Computed values

Task: estimate the MACE-MPA-0 (machine-learned potential) result for cubic K2BiNbO6 (Fm-3m).
Answer: mean atomic volume 14.4 A^3/atom

Q: What does PET-OMat-S (machine-learned potential) give for orthorhombic Mg3PAs (Pmm2)?
A: The mean atomic volume is 23.3 A^3/atom.

Task: estimate the PET-MAD-S 1.6+D3(BJ) (machine-learned potential) result for Ru4Ge3Si (R3).
Answer: mean atomic volume 13.8 A^3/atom

Q: What does PBEsol give for Al2S3 (Cc) (-3% biaxial strain in the (001) plane)?
A: The mean atomic volume is 20.2 A^3/atom.